First-principles data

HSE06 gives orthorhombic Sn3Se4 [No. 55] a computed energy band gap of 0.00 eV.
PBE0 predicts that Pb3MgS4 [Cmmm] has a computed energy band gap of 1.38 eV.
HSE06 predicts that tetragonal RhSr2H5 [No. 107] has a computed energy band gap of 1.09 eV.
LDA predicts that Sb2SnTeSe4 [P1] has a computed energy band gap of 0.80 eV.